Simulation summary

At the DFT (r2SCAN) level, Bi1 O6 P2 [Cmcm] shows a formation energy of -1.99 eV/atom.

At the DFT (r2SCAN) level, LiAsTeO6 [P-31c] shows a formation energy of -1.37 eV/atom.